Simulation summary

formula  symmetry  method  result
YNi3Ge2  C2/m  r2SCAN meta-GGA  DOS(E_F) 0.50 per eV per atom
Cu2CrCl6  P-1  r2SCAN+U+rVV10  minimum Cr–Cl interatomic distance 2.34 angstrom; minimum Cu–Cl interatomic distance 2.35 angstrom
Ba2SiTe5  Cm  r2SCAN+rVV10  single-crystal elastic constant C11 36.9 GPa; single-crystal elastic constant C12 18.8 GPa; single-crystal elastic constant C13 15.1 GPa; single-crystal elastic constant C22 53.4 GPa; single-crystal elastic constant C23 11.1 GPa; single-crystal elastic constant C33 36.5 GPa
C20H25NO4  P1  r2SCAN+rVV10  V_zz(N) -11.0 ×10²¹ V/m²; asymmetry parameter η of the N EFG tensor 0.11; N quadrupolar coupling constant C_Q (absolute value) 5.42 MHz; max. NQR freq. (N) 4.21 MHz